{"formula": "reaction Al(C2H5)2(dmap)* → Al(C2H5)2* + dmap* on Al/Cu-terminated η2-CuAl(001) (axes b < c < a)", "case": "dmap: 1-dimethylamino-2-propoxide", "xc": "optB88-vdW//rev-vdW-DF2", "remark": "the same calculation in rev-vdW-DF2 missed its lab check; no saddle was found on the path", "E_a along the proposed path (from the adsorbed reactant) [eV]": 0.88, "energy of the highest point on the proposed path relative to the gas-phase reactant [eV]": -1.35}
{"formula": "reaction Ni(tmeda)Cl2* → NiCl2* + tmeda* on Al-terminated Ni2Al3(10-11)", "case": "tmeda: tetramethylethylenediamine", "xc": "rev-vdW-DF2", "remark": "this method missed its lab check; it probably has a faster way to split; no saddle, and the path may rise further", "E_a along the proposed path (from the adsorbed reactant) [eV]": 0.37, "energy of the highest point on the proposed path relative to the gas-phase reactant [eV]": -4.54}